DFT results

Within LC-ωPBE-D3(BJ)/SMD//B3LYP-D4, the H3PO4-promoted aqueous hydrolysis of the Si-Si bond of Si(OH)3-SiH3 (Si cluster model) (microsolvated by 3 extra waters, 1 mol/L etchant, associative route) (remark: this method missed its lab check) is found to have a Gibbs energy barrier at 25 °C (largest rise from the reactants or any minimum reached first) of 114.3 kJ/mol and a log10 of the Eyring rate per bond in s⁻¹ (25 °C, 1 mol/L of etchant) of -7.2.
SF6 adsorbed on OH-terminated 4H-SiC(0001), with one OH on each top Si atom (non-dissociative adsorption, θ = 1.02 nm⁻²) was studied in r2SCAN+rVV10 (remark: an idealized termination), where its deformation energy of the surface equals 0.00 eV, its deformation energy of the adsorbate equals 0.00 eV, its interaction energy of the deformed adsorbate and surface equals -0.24 eV and its nonlocal dispersion term of the adsorption energy equals -0.18 eV.
Y_C in cubic diamond (C) (most stable geometry for each charge state) was studied in r2SCAN, where its isotropic principal value of the elastic dipole (positive if it expands the crystal) (charge -1, Fermi level at the valence band top) equals 49.9 eV.
Within r2SCAN+rVV10, the reaction O-SiMe3* + SiCl4 → O-SiCl3* + SiMe3Cl (inhibitor's displacement; following O-H* + SiMe3(NMe2) → O-SiMe3* + HNMe2; the grafted Si is bonded to one O of the surface) on silanol-terminated SiO2(101) in the α-cristobalite structure, αOH = 4.9 OH/nm² (single silanols only) (A = 1.63 nm² per surface cell) is found to have a zero-point correction to the activation barrier (from the adsorbed state) of 0.03 eV, a zero-point correction to the transition-state energy (relative to the separated reactants) of 0.04 eV, a zero-point correction to the adsorption energy before reaction of 0.02 eV and a zero-point correction to the reaction energy (from the separated reactants to the separated products) of 0.00 eV.